Simulation summary

Ti7ZrN8 (P2/m) by AM05 → DOS near E_F (about ±0.4 eV) 0.390 states/eV per atom
Mo5W2N7 (P-6m2), biaxially strained by +1% in the (0001) plane by r2SCAN meta-GGA → DOS near E_F (about ±0.4 eV) 0.559 states/eV per atom, energy relative to the unstrained structure 4.266 meV atom⁻¹, mean in-plane stress (negative in compression) 6.827 GPa
Sn3Ge5 (Pm), under an applied pressure of 2 GPa by DFT (PBEsol) → DOS near E_F (about ±0.4 eV) 0.081 states/eV per atom
IrCoNi6Si8 (Pm) by DFT (PBE) → DOS near E_F (about ±0.4 eV) 0.288 states/eV per atom
Si8C3Ge5 (Cm), +2.4% (001) biaxial strain, out-of-plane dimension fixed by DFT (PBEsol) → DOS near E_F (about ±0.4 eV) 0.153 states/eV per atom, mean in-plane stress (negative in compression) 5.649 GPa
Co8NbTa2Ti (R3m), +1.6% strain along the [0001] axis, no transverse cell relaxation by r2SCAN+rVV10 → DOS near E_F (about ±0.4 eV) 1.086 states/eV per atom, DOS spin polarization near E_F 2.08 %, maximum spin magnetic moment on a single atom 1.460 Bohr magnetons
Ti2W2C3Si (P-3m1), applied [11-20]–[1-100] shear of +3.6% by DFT (PBEsol) → DOS near E_F (about ±0.4 eV) 0.401 states/eV per atom, energy relative to the unstrained structure 6.013 meV atom⁻¹, tangential stress 4.796 GPa
Cu3LaBa2O7 (Pmmm), biaxially strained by -0.8% in the (001) plane by r2SCAN meta-GGA (remark: doubtful) → DOS near E_F (about ±0.4 eV) 0.266 states/eV per atom
Ti2ZrHfSi8 (Cm), biaxially strained by +1% in the (001) plane by DFT (PBE) → DOS near E_F (about ±0.4 eV) 0.292 states/eV per atom, energy relative to the unstrained structure 2.894 meV atom⁻¹, mean in-plane stress (negative in compression) 2.987 GPa
MoWSn2S8 (Pmm2) by DFT-LDA → DOS near E_F (about ±0.4 eV) 0.338 states/eV per atom
RuHfSr2O6 (P4/mbm), +2% (001) biaxial strain, out-of-plane dimension fixed by r2SCAN meta-GGA → DOS near E_F (about ±0.4 eV) 0.417 states/eV per atom, energy relative to the unstrained structure 11.90 meV atom⁻¹, mean in-plane stress (negative in compression) 7.296 GPa
Ti8C5 (R-3m) by SCAN → DOS near E_F (about ±0.4 eV) 0.462 states/eV per atom
Co9WTaTi (P3m1) by revTPSS → DOS near E_F (about ±0.4 eV) 0.927 states/eV per atom
Pd2PtFe9 (P4/mmm), biaxially strained by +1% in the (001) plane by DFT (PBEsol) → DOS near E_F (about ±0.4 eV) 1.136 states/eV per atom, DOS spin polarization near E_F -46.46 %, maximum spin magnetic moment on a single atom 2.684 Bohr magnetons, energy relative to the unstrained structure 0.392 meV atom⁻¹, mean in-plane stress (negative in compression) 0.414 GPa
WFeCu2Sb2 (P4mm) by DFT (PBE) (remark: doubtful: the average over energy may be far from the value at the Fermi level itself, and can even change the other way) → DOS near E_F (about ±0.4 eV) 0.712 states/eV per atom
Mo3TaS8 (Imm2), uniaxial strain ∥ [010]: -1% by GFN1-xTB (tight binding) → DOS near E_F (about ±0.4 eV) 0.320 states/eV per atom
ZnFeSSe (Cm) by DFT (PBEsol) (remark: doubtful) → DOS near E_F (about ±0.4 eV) 0.734 states/eV per atom
Hf2GeSiTe8 (Pmmm) by r2SCAN meta-GGA → DOS near E_F (about ±0.4 eV) 0.540 states/eV per atom
Ga3NPAs (Cm), +1% (001) biaxial strain, out-of-plane dimension fixed by DFT (PBEsol) → DOS near E_F (about ±0.4 eV) 0.034 states/eV per atom, energy relative to the unstrained structure 2.379 meV atom⁻¹, mean in-plane stress (negative in compression) 2.199 GPa
Ni3Pt5Ge2Si6 (Pm), uniaxial strain ∥ [100]: +1.5% by AM05 → DOS near E_F (about ±0.4 eV) 0.308 states/eV per atom
CrMoO4 (Cmmm) by DFT (PBEsol) (remark: doubtful: this method may have relaxed the cell to another structure than the given one) → DOS near E_F (about ±0.4 eV) 0.234 states/eV per atom, maximum spin magnetic moment on a single atom 2.493 Bohr magnetons
MoWTe4 (Pm), applied [010]–[001] shear of +3% by DFT-LDA → DOS near E_F (about ±0.4 eV) 0.337 states/eV per atom
W2MoN3 (R32), R32 order with 42% unlike pairs by DFT (PBEsol) → DOS near E_F (about ±0.4 eV) 0.531 states/eV per atom, total energy with respect to the R32 configuration with 67% unlike-atom pairs -2.409 meV atom⁻¹
TaHfSi (Pnma) by LAK → DOS near E_F (about ±0.4 eV) 0.444 states/eV per atom